DFT results

GGA-PBEsol run on diffusion of the interstitial C along the Σ5 (210)[001] symmetric tilt grain boundary in L12 Al3Sc (remark: not checked against measurements) finished: defect segregation energy with respect to bulk Al3Sc (negative = bound) = -0.34 eV